Calculated properties

We ran HSE06@PBE on Pb6W2O10Br3Cl (Amm2) (uniaxial [001] strain of -1%) and found that its calculated Eg (direct) is 3.933 eV.